formula & symmetry & theory & mixing enthalpy with respect to Cm In$_{2}$Ga$_{4}$Te$_{3}$S$_{3}$ and Cm Al$_{2}$Ga$_{4}$Te$_{3}$S$_{3}$ [meV per atom] \\
\hline
AlInGa4Te3S3 & No. 8 & HSE06+D3 & -13.36 \\